* Ga3AlAsSb3 in P1, No. 1, Ge substitutional on Sb (site 2 of 3), 1 out of 12: DFT (PBEsol) substitution energy E_sub 0.57 eV